1. merenskyite (PdTe2): optB88-vdW (remark: doubtful: it includes the strain energy of another functional's geometry) formation energy -0.26 eV per atom [experiment: formation enthalpy -75.75 kJ/mol (298.15 K, solution calorimetry)]